Simulation summary

When a substitutional Ca impurity at the W site in 2H-WSe₂ is calculated with hybrid DFT (HSE06), the nearest-neighbour distance d_NN of Ca (neighbour: Se), charge 0 is 2.68 angstrom, the Ca dopant offset from the lattice site at q = 0 is 0.03 angstrom, the nearest-neighbour distance d_NN of Ca (neighbour: Se), charge -1 is 2.69 angstrom and the Ca dopant offset from the lattice site at q = -1 is 0.02 angstrom.